Formula & Space group & Case & Functional & Result \\
\hline
InGa2BN4 & P3m1 & at 12 GPa & rev-vdW-DF2 & direction-averaged hole mass mh (harmonic mean) 0.572 m_0 \\
CuMn2BiSe4 & Cm & - & PBEsol & direction-averaged hole mass mh (harmonic mean) 1.237 m_0; highest spin magnetic moment among all atomic sites 3.873 Bohr magnetons \\